Calculated properties

Crystal & Space group & Method & B$_0$ [GPa] & expt. \\
\hline
cyanospinel K$_2$HgC$_4$N$_4$ & - & revPBE+D3 & 13 & - \\
Be$_4$B & P4/nmm & B3LYP & 140 & bulk modulus 123 GPa (298 K, adiabatic) \\